Computed values

Q: What does RPBE give for Nb self-diffusion along the Σ3 (111)[1-10] symmetric tilt grain boundary in bcc Nb (remark: the same calculation in r2SCAN missed its lab check; the interface's composition is only metastable; a lower structure of the clean boundary exists)?
A: The formation energy of the Nb vacancy is -0.20 eV and the formation energy of the Nb self-interstitial is 0.47 eV.

Q: What does harmonic transition-state theory on r²SCAN+rVV10//rev-vdW-DF2 give for the reaction Al(CH3CH(CH2)CH3)3* → Al(CH3CH(CH2)CH3)2* + CH3CH(CH2)CH3* on Al/Sc-terminated Al3Sc(111) precovered with 15.3 Al per nm² (2.03 nm² cell) (remark: the same calculation in rev-vdW-DF2 missed its lab check on clean surfaces' barriers; the surface itself rearranges; the layer rearranges into a higher form than its reference, and a lower one may exist; no saddle, as the path falls straight to the products; may be too fast, as any rise to the separated fragments isn't counted)?
A: The log10 of the reaction probability per collision from the gas (300 °C) is 0.0.